First-principles data

GeO (Cmc21) / LDA / average electron effective mass: 0.37 m_0
KAgH2O2 (Pma2) / LDA / average electron effective mass: 0.51 m_0
CdZn4SSe4 (Imm2), +1.2% shear strain between [001] and [100] / PBEsol / average electron effective mass: 0.10 m_0
ScGaZnO4 (R3m) / PBEsol / average electron effective mass: 0.33 m_0
Ba2ZrTiO6 (Fm-3m), +1.5% biaxial strain in the (001) plane, other dimensions held / PBEsol / average electron effective mass: 0.62 m_0
Mo2S3Se (P-3m1) / LDA / average electron effective mass: 0.64 m_0
ScBa2TaO6 (P4/mmm), P4/mmm order with 67% unlike pairs / PBEsol / average electron effective mass: 0.58 m_0
SnZnTe2, atomically thin sheet, +3% biaxial strain in its plane / LAK / average electron effective mass: 0.15 m_0
IGZO (InGaZnO4) (R3m), +1% uniaxial strain along [11-20] / PBE+D3(BJ) / average electron effective mass: 0.18 m_0; vs measured: unstrained InGaZnO4 (amorphous): electron mass 0.34 m_e
Li4SrSe2I2 (P4/mmm), +2% uniaxial strain along [110] / RPBE / average electron effective mass: 0.56 m_0
Rb2S3 (Cmc21) / PBEsol / average electron effective mass: 0.60 m_0
CdMg2ZnO4 (Pm), +3.38% shear strain between [010] and [001] / PBEsol / average electron effective mass: 0.24 m_0